DFT results

HSE06 gives a B–B defect pair (B_Si–B_Si) in 4H-silicon carbide (4H polytype, charge -1, spin 1/2, on the hexagonal site of Si and the hexagonal site of Si, about C1 symmetry, nucleus: C with 4 Si at 1.88 to 1.89 Å, 2.95 Å from the atom with the most spin) a principal ¹³C hyperfine coupling constant of smallest magnitude of 8.84 MHz, an A(¹³C) principal value (second largest in magnitude) of 9.17 MHz, a ¹³C hyperfine principal value Azz (largest in magnitude) of 19.7 MHz and a core-polarization correction to the ¹³C Fermi-contact hyperfine coupling of -3.59 MHz.